Calculated properties

amorphous InGaZnO4 (cooled at 270 K/ps), Ga atom (neighbours O at 1.81, 1.82, 1.82 and 1.92 Å; nearest metal Zn at 2.89 Å; 2.36 Å from the defect) at interstitial H (charge +1; as a hydroxyl; nearest metals Ga at 2.4 Å, Zn at 2.6 Å, Ga at 2.6 Å, In at 2.7 Å and In at 2.7 Å) by LAK on r²SCAN geometries (remark: such values missed their lab check; a learned potential made the glass) => C_Q(⁷¹Ga) 25.8 MHz, ηQ 0.48